IGZO (R3m), Mn_Zn, ordered cell, defect charge +3, 2S = 2
functional: HSE06 hybrid DFT
remark: its small supercell probably lowers the symmetry
d(Mn–O) for the 3 closest O atoms: 1.70 Å
Mn–O stretching force constant for the 3 nearest O neighbors: 21.2 eV/Å²
4th shortest Mn–O interatomic distance: 1.78 Å
Mn–O stretching force constant for the 4th nearest O atom: 11.2 eV/Å²
5th shortest Mn–O interatomic distance: 2.31 Å
Mn–O stretching force constant for the 5th nearest O atom: -3.5 eV/Å²